Calculated properties

We ran DFT (r2SCAN) on rocksalt-structured AlN with substitutional Sc at a cation fraction of 29.2% (cell and ions relaxed to zero stress, single Al34Sc14N48 SQS cell) (remark: the same calculation in r2SCAN+rVV10 missed its lab check) and found that its relative energy with respect to the wurtzite phase is 172.8 meV per formula unit.
We ran rev-vdW-DF2 on a 3 ML film of WS2 with layer sequence (AbA)(BcB)(CaC) (stacking read from the bottom up, capitals denote anions, electrostatically doped in a symmetric double-gate geometry, carrier temperature 300 K, ions clamped) (remark: not checked against measurements; rough if the carriers fill a light pocket) and found that its μ − E_VBM at an areal hole density of 3×10¹³ cm⁻² is -91 meV, its μ − E_VBM at an areal hole density of 1×10¹³ cm⁻² is -20 meV, its μ − E_VBM at an areal hole density of 0.3×10¹³ cm⁻² is 23 meV, its Fermi-level offset E_F − E_c at an n-type sheet carrier concentration of 0.3×10¹³ cm⁻² is -79 meV, its Fermi-level offset E_F − E_c at an n-type sheet carrier concentration of 1×10¹³ cm⁻² is -46 meV and its Fermi-level offset E_F − E_c at an n-type sheet carrier concentration of 3×10¹³ cm⁻² is -12 meV.
When the reaction HBr* → Br* + H* on Si-terminated tetragonal WSi2(112) is calculated with optB88-vdW//rev-vdW-DF2 (remark: the same calculation in rev-vdW-DF2 missed its lab check), the activation energy from the adsorbed reactant is 0.01 eV and the energy of the activated complex relative to the reactant in the gas phase is -0.33 eV.
We ran harmonic transition-state theory on optB88-vdW//rev-vdW-DF2 on the reaction Al(CH3)2Cl* + TiBr4* → Al(CH3)2BrCl* + TiBr3* on the Al-terminated Al3Ti(110) surface (remark: the same calculation in rev-vdW-DF2 missed its lab check on barriers; the program warned about an electronic state; only an estimate, as no saddle converged) and found that its log10 of the reverse rate constant in s⁻¹ at 300 °C, per site at unit coverages is 8.5.
When Mo1 Ni3 (Pmmn) (r²SCAN geometry, a < c < b setting) is calculated with LAK, the ρ₀λ product along a (constant mean free path approximation) is 20.4 ×10⁻¹⁶ Ω m², the ρλ along the b axis at constant λ is 4.88 ×10⁻¹⁶ Ω m², the (ρ₀λ)_c, constant mean free path is 28.9 ×10⁻¹⁶ Ω m² and the constant-mean-free-path ρλ (harmonic mean over the three principal axes) is 10.4 ×10⁻¹⁶ Ω m².
We ran scalar-relativistic r2SCAN on a pair of neutral Kr and Ru atoms in vacuum (lowest unrestricted SCF solution located) and found that its expectation value of the S² operator with the atoms 0.8 Å apart is 0.00, its expectation value of the S² operator with the atoms 0.9 Å apart is 0.00, its expectation value of the S² operator with the atoms 1 Å apart is 0.00, its expectation value of the S² operator with the atoms 1.1 Å apart is 2.01, its expectation value of the S² operator with the atoms 1.2 Å apart is 2.01 and its expectation value of the S² operator with the atoms 1.3 Å apart is 2.01.
We ran DFT (r2SCAN) on an In atom (bonded to 6 O; 3.35 Å from the defect) at interstitial H (charge -1; as H on metal; nearest metals In at 1.9 Å, In at 2.0 Å, Ga at 2.8 Å, Ga at 3.0 Å and In at 3.3 Å) in amorphous indium gallium zinc oxide with an atomic ratio of In:Ga:Zn = 2:2:1 (remark: such values missed their lab check, which had only other elements; a learned potential made the glass; usually not the lowest form at this charge) and found that its C_Q (e²qQ/h) of ¹¹⁵In is 117 MHz and its electric-field-gradient (EFG) asymmetry η is 0.75.
When aqueous Si(OH)2-O in the ring Si(OH)2O(Si(OH)2O) (initial state, bond at the dash not yet attacked) is calculated with B3LYP-D4/C-PCM, the internuclear distance of the scissile Si–O bond to the leaving group is 1.678 angstrom.
When gaseous V(SH)2 (name: bis(sulfanyl)vanadium) is calculated with PBE0-D3(BJ)//ωB97X-D3(BJ) (remark: not checked against measurements), the IE_v is 8.54 eV, the AIE is 7.95 eV, the EA_vert is 1.65 eV, the EA (adiabatic) is 1.71 eV and the anion VDE is 1.80 eV.
We ran DFT (r2SCAN) on diffusion of the Si vacancy along the coincidence interface of tetragonal MoSi2(110) with β-Si3N4(0001) (3:1 supercell match, relative rotation 29.9°, with the strain (3.1% and 2.8%) applied to Si3N4) (remark: this method missed its lab check; an idealized interface) and found that its energy barrier to migration along [-111] is 1.30 eV, its migration energy in the plane, orthogonal to [-111] is 1.30 eV, its lowest-direction migration energy relative to bulk is 0.72 eV and its migration barrier in the easiest direction minus the bulk's, plus the segregation energy is -0.05 eV.
We ran ωB97X-D3(BJ) on gaseous Zr(NEt2)⁺ (triplet, rearranged, cation of: (diethylamido)zirconium) and found that its zero-point energy is 3.785 eV.
We ran transition-state theory on rev-vdW-DF2//r2SCAN+rVV10 on the reaction SiMe2(NMe2)2 → SiMe2(NMe2)* + NMe2* (SiMe2(NMe2)2 = bis(dimethylamino)dimethylsilane) on amorphous HfO2 with 6.7 OH per nm² (1.19 nm² cell, gas at 10 Pa) (remark: this method missed its lab check on sticking probabilities; one patch of a glass that a learned potential made; other bonds change too; the product can fall back, so it assumes a further step that takes 1 s; with estimated vibrations) and found that its log10 of the net rate per site in s⁻¹ at 150 °C, ignoring competing reactions is -13.1, its log10 of the net rate per site in s⁻¹ at 250 °C, ignoring competing reactions is -14.0, its log10 of the net rate per site in s⁻¹ at 350 °C, ignoring competing reactions is -14.6 and its log10 of the net rate per site in s⁻¹ at 450 °C, ignoring competing reactions is -15.1.